DFT results

Task: estimate the HSE result for Au on the Cd site (Au_Cd) in zinc-blende cadmium(II) telluride (μ_i = μ_i(pure element) for every species) (remark: not checked against measurements).
Answer: defect formation energy E^f for a mid-gap Fermi level 1.45 eV, thermodynamically stable charge state at E_F = E_VBM + E_g/2 -1 e, E_form at the VBM (q = 0) 1.86 eV and E_form at the VBM (q = -1) 2.24 eV

Q: What does r2SCAN with HSE06 band edges give for Er on the Ga site (Er_Ga) in IGZO [No. 160] (μ_i = μ_i(pure element) for every species) (remark: the guest's 4f shell is frozen; not checked against measurements)?
A: The defect formation energy E^f for a mid-gap Fermi level is -3.16 eV and the thermodynamically stable charge state at E_F = E_VBM + E_g/2 is 0.00 e.